Simulation summary

Within PBEsol+DMFT, tetragonal Rh2Al3 intermetallic [#139] is found to have a largest lasting moment of a d shell in the paramagnet of 0.086 μB, a largest instantaneous moment of a d shell of 1.119 μB and a mass enhancement of the quasiparticles of 1.095.
Within PBEsol+DMFT, D03 Fe3Si (-1.2% uniaxial strain along [001]) is found to have a largest lasting moment of a d shell in the paramagnet of 2.285 μB and a largest instantaneous moment of a d shell of 2.567 μB.
Within PBEsol+DMFT, cubic TbRu4Au intermetallic [#216] is found to have a largest lasting moment of a d shell in the paramagnet of 0.352 μB, a largest instantaneous moment of a d shell of 1.610 μB and a mass enhancement of the quasiparticles of 1.378.
Within PBEsol+DMFT, triclinic C6H6Cl6FeO9Ru2 [#2] is found to have a largest lasting moment of a d shell in the paramagnet of 3.868 μB and a largest instantaneous moment of a d shell of 3.886 μB.
Cu2V2Se3S3 [Pm] was studied in PBEsol+DMFT, where its largest lasting moment of a d shell in the paramagnet equals 0.375 μB, its largest instantaneous moment of a d shell equals 1.855 μB and its mass enhancement of the quasiparticles equals 1.238.
Within PBEsol+DMFT, tetragonal YFeCd5 intermetallic [#123] (-1.6% biaxial strain in the (110) plane) (remark: not the ground state) is found to have a largest lasting moment of a d shell in the paramagnet of 2.163 μB and a largest instantaneous moment of a d shell of 2.390 μB.
Within PBEsol+DMFT, monoclinic BaVAs2O8 [#12] (+1% biaxial strain in the (001) plane, other dimensions held) is found to have a largest lasting moment of a d shell in the paramagnet of 0.987 μB and a largest instantaneous moment of a d shell of 1.521 μB.
trigonal CrTi3C2N2 [#156] was studied in PBEsol+DMFT, where its largest lasting moment of a d shell in the paramagnet equals 0.293 μB, its largest instantaneous moment of a d shell equals 1.912 μB and its mass enhancement of the quasiparticles equals 1.236.